Calculated properties

Crystal; Functional; Remark; d_TS(Si-Br), breaking bond [Å]; Modulus of the imaginary harmonic frequency of the transition structure on a rigid slab [cm^-1]; net Bader charge of the adsorbate at the transition state [e]; ZPE difference between transition state and initial state [eV]
the reaction SiBrCl* → SiCl* + Br* on Si/Ti-terminated C54-TiSi2(131) (axes a < b < c); rev-vdW-DF2; further bonds break past the saddle; 2.66; 17; -0.81; 0.00